With r2SCAN meta-GGA, we obtain for MnNi2Pt [I-4m2] a N(EF) including spin-orbit coupling of 1.13 per eV per atom and a cohesion energy calculated with SO coupling of 4.67 eV per atom.
Calculations on Sc₃SbTe₂ [C2/c] with r2SCAN+rVV10 yield a N(EF) including spin-orbit coupling of 0.56 per eV per atom.
Calculations on Ba2Rh3IrSb4 [P-4m2] with r2SCAN meta-GGA yield a N(EF) including spin-orbit coupling of 0.61 per eV per atom.
With r2SCAN+rVV10, we obtain for SrNiSb [C2/m] a N(EF) including spin-orbit coupling of 0.67 per eV per atom.
With r2SCAN+rVV10, we obtain for SbSe [P-3m1] a N(EF) including spin-orbit coupling of 0.05 per eV per atom.
Calculations on Rb₇Au₄Br [Cm] with r2SCAN meta-GGA yield a N(EF) including spin-orbit coupling of 0.59 per eV per atom.
With r2SCAN meta-GGA, we obtain for Sc3HfZr2N6 [C2/m] a N(EF) including spin-orbit coupling of 0.24 per eV per atom and a cohesion energy calculated with SO coupling of 6.93 eV per atom.
With r2SCAN meta-GGA, we obtain for ordered MgHf₀.₅Zr₄.₅ [P4/mmm] a N(EF) including spin-orbit coupling of 1.09 per eV per atom and a cohesion energy calculated with SO coupling of 4.94 eV per atom.
Calculations on Nb₆FeSn [Pm3̄] with r2SCAN meta-GGA yield a N(EF) including spin-orbit coupling of 0.97 per eV per atom.
Calculations on Ca₄GaSb [P4/mmm] with r2SCAN meta-GGA yield a N(EF) including spin-orbit coupling of 0.13 per eV per atom.
Calculations on Zr₂AuZn [Amm2] with r2SCAN meta-GGA yield a N(EF) including spin-orbit coupling of 0.92 per eV per atom.
Calculations on Ca₂IrPtZn [Imm2] with r2SCAN meta-GGA yield a N(EF) including spin-orbit coupling of 0.30 per eV per atom and a cohesion energy calculated with SO coupling of 4.13 eV per atom.
Calculations on Sc₂Os₅B₄ [Pbam] with r2SCAN meta-GGA yield a N(EF) including spin-orbit coupling of 0.16 per eV per atom and a cohesion energy calculated with SO coupling of 7.02 eV per atom.
With r2SCAN meta-GGA, we obtain for Hf2Cu3Ga [Fmmm] a N(EF) including spin-orbit coupling of 0.70 per eV per atom.
Calculations on Hf₃Zr₂P₂ [C2/m] with r2SCAN meta-GGA yield a N(EF) including spin-orbit coupling of 0.75 per eV per atom and a cohesion energy calculated with SO coupling of 6.08 eV per atom.
With r2SCAN+rVV10, we obtain for SrAg2Sb2 [P4/nmm] a N(EF) including spin-orbit coupling of 0.26 per eV per atom.
With r2SCAN meta-GGA, we obtain for Zr₃Au₂Zn₇ [R3̄m] a N(EF) including spin-orbit coupling of 0.51 per eV per atom.
Calculations on YbNiB₄ [Pbam] with r2SCAN meta-GGA yield a N(EF) including spin-orbit coupling of 0.54 per eV per atom.
Calculations on FeNi3Pt2 [Fmmm] with r2SCAN meta-GGA yield a N(EF) including spin-orbit coupling of 1.00 per eV per atom and a cohesion energy calculated with SO coupling of 4.85 eV per atom.
Calculations on HfZrFe [C2/m] with r2SCAN meta-GGA yield a N(EF) including spin-orbit coupling of 0.73 per eV per atom and a cohesion energy calculated with SO coupling of 5.41 eV per atom.
Calculations on CoIr₂ [C2/m] with r2SCAN meta-GGA yield a N(EF) including spin-orbit coupling of 0.87 per eV per atom and a cohesion energy calculated with SO coupling of 5.78 eV per atom.
With r2SCAN meta-GGA, we obtain for BiCr₄Se₈ [R3̄m] a N(EF) including spin-orbit coupling of 0.38 per eV per atom.
With r2SCAN meta-GGA, we obtain for MnSn₂S₄ [Cmmm] a N(EF) including spin-orbit coupling of 0.45 per eV per atom.
With r2SCAN+U, we obtain for Ag₂Ni₂PtO₆ [C2/m] a N(EF) including spin-orbit coupling of 0.33 per eV per atom.
With r2SCAN meta-GGA, we obtain for Y₂Pt₆B [R3̄m] a N(EF) including spin-orbit coupling of 0.25 per eV per atom and a cohesion energy calculated with SO coupling of 6.03 eV per atom.
With r2SCAN meta-GGA, we obtain for Y₅AuAl₄ [P4/mmm] a N(EF) including spin-orbit coupling of 0.47 per eV per atom.
With r2SCAN meta-GGA, we obtain for Sc₂CoAu [P4/mmm] a N(EF) including spin-orbit coupling of 0.40 per eV per atom.
With r2SCAN meta-GGA, we obtain for ScZrPtZn [Pmmm] a N(EF) including spin-orbit coupling of 0.55 per eV per atom and a cohesion energy calculated with SO coupling of 4.82 eV per atom.
Calculations on Ag₂Au₃Zn₄ [C2/m] with r2SCAN meta-GGA yield a N(EF) including spin-orbit coupling of 0.25 per eV per atom.
With r2SCAN+rVV10, we obtain for La6CoTe2 [P-62m] a N(EF) including spin-orbit coupling of 0.75 per eV per atom.
Calculations on Y₃Pt₂ [R3̄] with r2SCAN meta-GGA yield a N(EF) including spin-orbit coupling of 0.97 per eV per atom and a cohesion energy calculated with SO coupling of 5.63 eV per atom.
Calculations on La3Ag2Au [Cmmm] with r2SCAN meta-GGA yield a N(EF) including spin-orbit coupling of 0.76 per eV per atom.